Calculated properties

Formula; Space group; System; Method; Result
HfTa3N6; P2_1/m; -; r2SCAN; heat of formation -1.4 eV atom⁻¹
LiTa3Os4(105) surface; I4/mmm; -; r2SCAN; surface energy σ 3.4 J/m²
TiGeO4; Pmn2_1; -; r2SCAN; K_0 239 GPa
Mn2TiO6; P4_2/mnm; neutral missing O atom, in the oxygen-rich limit; r2SCAN+U; formation enthalpy 2.2 eV